Task: estimate the DFT (LDA) result for an ultrathin sheet of Bi3SbSe3Te3 (No. 6) (2L).
Answer: ionization energy 5.3 eV

Experiment gives Nb2O5 (phase not stated) an ionisation energy of 7.79 eV.
Task: estimate the DFT-PBE result for a (100)-oriented surface of R-niobia (d_slab = 19.4 Å).
Answer: ionization energy 5.9 eV

Task: estimate the HSE06@PBE result for an ultrathin sheet of WTeS (No. 12) (1 ML).
Answer: ionization energy 5.0 eV

Q: What does DFT (LDA) give for the (100) surface of Bi2Se3 (Pnma) (17.5 Å film)?
A: The ionization energy is 5.4 eV.

Q: What does DFT (LDA) give for a neutral Mo-on-W antisite defect (Mo_W) (site 1 of 2) in a sheet of W2MoS6 (calculated in a cell of 27 atoms)?
A: The ionization energy is 6.0 eV.

Q: What does PBE+D3(BJ) give for an ultrathin sheet of Bi2Sb2S3Te3 (No. 8) (1 ML)?
A: The ionization energy is 5.2 eV.

Task: estimate the DFT-PBE result for a (11-20)-oriented surface of Pb4SnSe3Te2 (No. 160) (d_slab = 8.9 Å).
Answer: ionization energy 4.7 eV

Task: estimate the PBE+D3(BJ) result for an ultrathin sheet of γ-indium(II) selenide (No. 160) (1 ML).
Answer: ionization energy 6.0 eV

Q: What does DFT (LDA) give for a (11-20)-oriented surface of Ge2SiC (No. 156) (d_slab = 3.5 Å)?
A: The ionization energy is 4.8 eV.

Task: estimate the HSE06@PBE result for a (11-20)-oriented surface of Al2CS (No. 156) (d_slab = 6.9 Å).
Answer: ionization energy 5.4 eV

Q: What does DFT-PBEsol give for a (100)-oriented surface of TaNbO5 (No. 31) (d_slab = 9.5 Å)?
A: The ionization energy is 5.9 eV.

Q: What does r²SCAN+D3(BJ) give for an ultrathin sheet of Sn3SeS2O3 (remark: doubtful)?
A: The ionization energy is 6.6 eV.

Q: What does DFT-PBEsol give for an ultrathin sheet of molybdenum(IV) telluride (MoTe2)?
A: The ionization energy is 4.9 eV.

Q: What does DFT-PBEsol give for the (11-20) surface of NaSbTe2 (R-3m) (4.4 Å film)?
A: The ionization energy is 4.4 eV.

Q: What does HSE06@PBE give for a (110)-oriented surface of chalcopyrite AGS (No. 122) (d_slab = 4.1 Å)?
A: The ionization energy is 7.1 eV.

Task: estimate the r²SCAN+D3(BJ) result for a (11-20)-oriented surface of LiCuClBr (No. 156) (d_slab = 15.5 Å).
Answer: ionization energy 5.1 eV

Task: estimate the PBE+D3 result for an ultrathin sheet of Bi2Sb4Se2Te7 (No. 8) (2L) (remark: doubtful).
Answer: ionization energy 4.9 eV

Task: estimate the DFT-PBE result for a (010)-oriented surface of NaAgCo2O4 (No. 12) (d_slab = 7.2 Å) (remark: doubtful: the cell isn't fully relaxed).
Answer: ionization energy 3.7 eV

Q: What does DFT-r2SCAN give for a (110)-oriented surface of rock-salt sodium bromide (d_slab = 8.4 Å)?
A: The ionization energy is 6.3 eV.

Experiment gives SiO2 (amorphous) an ionisation energy of 9.4 eV.
Task: estimate the HSE06@PBE result for a (0001)-oriented surface of low quartz (silicon(IV) oxide) (d_slab = 7.4 Å).
Answer: ionization energy 9.8 eV

Task: estimate the DFT-PBE result for a (11-20)-oriented surface of Hg3SeTe2 (No. 156) (d_slab = 6.8 Å).
Answer: ionization energy 4.9 eV

Q: What does rev-vdW-DF2 give for a sheet of SnBiSbTe4 (R3m) (2 layers) (remark: doubtful)?
A: The ionization energy is 5.0 eV.

Task: estimate the DFT-HSE06 result for the (11-20) surface of CdHgTe2 (P3m1) (9.2 Å film).
Answer: ionization energy 5.7 eV

Task: estimate the DFT-PBEsol result for a (001)-oriented surface of lutetium(III) nitride (LuN) (No. 225) (d_slab = 11.7 Å).
Answer: ionization energy 3.4 eV

As measured, the (110) surface of ZnSe (F-43m) has an ionisation energy of 6.82 eV ((110) face, photothreshold).
Task: estimate the DFT-PBE result for a (110)-oriented surface of zinc monoselenide (ZnSe) (d_slab = 16.2 Å).
Answer: ionization energy 5.7 eV

Task: estimate the DFT (LDA) result for a (11-20)-oriented surface of Zn3S2Se (No. 160) (d_slab = 5.8 Å).
Answer: ionization energy 6.1 eV

Experiment gives BiSI (Pnma) an ionisation energy of 6.1 eV (approximate; BiOI contamination observed on sample surface).
Task: estimate the DFT-PBE result for a (010)-oriented surface of bismuth thioiodide (BiSI) (No. 62) (d_slab = 4.2 Å).
Answer: ionization energy 6.3 eV

Task: estimate the DFT-r2SCAN result for the (100) surface of InGaS2 (Pmn21) (5.7 Å film).
Answer: ionization energy 5.7 eV

Task: estimate the DFT-PBE result for a (010)-oriented surface of B2NAs (No. 8) (d_slab = 5.6 Å).
Answer: ionization energy 5.4 eV

Q: What does DFT-PBE give for an ultrathin sheet of Sb4AsTe4Br (remark: doubtful)?
A: The ionization energy is 5.0 eV.

Task: estimate the DFT-PBE result for a (010)-oriented surface of In2GaAlSb4 (No. 8) (d_slab = 6.8 Å).
Answer: ionization energy 4.7 eV

Task: estimate the PBE0@PBE result for an ultrathin sheet of BiSbSTe2 (No. 160) (2L) (remark: doubtful).
Answer: ionization energy 5.2 eV